FeIF3 [No. 14] by r²SCAN+U -> me* (3° from [100]) 11 m_0
cesium pentatitanate [No. 12] by DFT-r2SCAN -> electron effective mass along b 0.94 m_0
Ag2MnF5 [No. 15] by r²SCAN+U -> electron effective mass along b 3.3 m_0
potassium hexafluorotitanate [No. 186] by DFT-r2SCAN -> mn* parallel to the (001) plane 36 m_0
MnIn2SnO6 [R3] by r²SCAN+U -> mn* parallel to the (001) plane 0.24 m_0, electron m* (∥ c) 0.25 m_0
NaBaSeF [No. 129] by r²SCAN+rVV10 -> mn* parallel to the (001) plane 0.35 m_0, electron m* (∥ c) 0.46 m_0
Ca3PbCl8 [No. 166] by r²SCAN+rVV10 -> mn* parallel to the (001) plane 1.1 m_0, electron m* (∥ c) 12 m_0
Tl2AgBr2Cl2 [No. 25] by r²SCAN+rVV10 -> electron effective mass along b 1.6 m_0, electron m* (∥ c) 2.6 m_0
nickel(III) sulfate [No. 148] by r²SCAN+U -> mn* parallel to the (001) plane 9.3 m_0, electron m* (∥ c) 9.2 m_0
ErTmW2N6 [No. 15] by DFT-r2SCAN -> me* (20° from [001]) 1.2 m_0, electron effective mass along b 1.7 m_0, conduction-band effective mass 20° off the bc-plane normal 3.4 m_0
Fr2VS2 [No. 72] by r²SCAN+rVV10 -> electron m* (∥ c) 1.3 m_0, electron effective mass along b 1.4 m_0, effective electron mass in the a direction 2.6 m_0
Rb4MgBr6 [R-3c] by r²SCAN+rVV10 -> mn* parallel to the (001) plane 0.38 m_0, electron m* (∥ c) 0.36 m_0